DFT results

crystal, system, method, remark, mean static electronic polarizability volume α′ [Å^3]
gaseous Si(OMe)3(acac), name: (acetylacetonato)trimethoxysilane, ωB97M-V without VV10//ωB97X-D3(BJ), not checked against measurements, 21.1
gaseous MoCl5(NiPr2), name: pentachloro(diisopropylamido)molybdenum, ωB97M-V without VV10//ωB97X-D3(BJ), not checked against measurements; spin-contaminated, 30.8